First-principles data

TiGeSi (110) (F222) (film thickness 4.3 Å) was studied in DFT (PBE) (remark: doubtful), where its N(E) within ~0.2 eV of E_F equals 0.476 states/eV per atom.
The (100) facet of umangite (Cu3Se2) (film thickness 12.5 Å) was studied in vdW-DF-C09, where its N(E) within ~0.2 eV of E_F equals 0.694 states/eV per atom.
NaCl-type HfC (001) (film thickness 9.3 Å) was studied in RPBE, where its N(E) within ~0.2 eV of E_F equals 0.135 states/eV per atom.
Within PBE+rVV10L, CrSi2-type NbGe2 (0001) (film thickness 9.1 Å) is found to have a N(E) within ~0.2 eV of E_F of 0.875 states/eV per atom.
A (001) film of TiRuGe (~12 Å thick, indexed on the ordered crystal's axes) was studied in rSCAN, where its N(E) within ~0.2 eV of E_F equals 0.418 states/eV per atom.
The (001) surface of Ta2NbC3 (I4/mmm) (6.7 Å film) was studied in DFT (PBEsol), where its N(E) within ~0.2 eV of E_F equals 0.364 states/eV per atom.
Within vdW-DF-C09, RuCuAl4 (100) (I422) (film thickness 9.0 Å) is found to have a N(E) within ~0.2 eV of E_F of 0.565 states/eV per atom.
hexagonal Pd2Ge (10-10) (P-62m) (film thickness 5.8 Å) was studied in DFT-LDA, where its N(E) within ~0.2 eV of E_F equals 0.323 states/eV per atom.
KFe2As2 (101) (I4/mmm) (film thickness 7.2 Å) was studied in DFT (PBEsol), where its N(E) within ~0.2 eV of E_F equals 0.774 states/eV per atom, its spin polarization P close to the Fermi level equals -49.50 % and its largest local spin magnetic moment μ_spin equals 2.505 μ_B.
Within DFT-LDA, TaWO4 (Cmmm) is found to have a N(E) within ~0.2 eV of E_F of 0.507 states/eV per atom.
Within DFT (PBE), beta-ZrSi (001) (Cmcm) (film thickness 5.7 Å) (remark: doubtful) is found to have a N(E) within ~0.2 eV of E_F of 0.265 states/eV per atom.
Within DFT (PBEsol), L12 Fe3Pt (111) (Pm-3m) (film thickness 4.2 Å) is found to have a N(E) within ~0.2 eV of E_F of 1.279 states/eV per atom and a largest local spin magnetic moment μ_spin of 2.778 μ_B.